Within DFT (r2SCAN), the (100) surface of Mn2Pt5Zn [Pbam] (8.1 Å film) is found to have a net magnetization of 1.19 μB per atom.
Within hybrid DFT (HSE06), CsGaH4 [#62] (remark: doubtful: two programs disagree under PBEsol) is found to have a lattice constant b of 5.972 Å, a mean distance to the closest neighbouring atom of 1.854 Å and a shortest interatomic distance d_min of 1.591 Å.
Within HSE12s, the (001) face of Au5Zn2Al2 [#12] (film thickness 10.4 Å) is found to have a calculated band gap of 0.00 eV.
Zr3SnO8 [P-43m] was studied in G0W0+BSE, where its ground-state direct-exciton binding energy equals 0.501 eV, its optical gap (lowest bright exciton) equals 5.313 eV and its refractive index n at 589 nm with electron-hole interaction equals 2.347.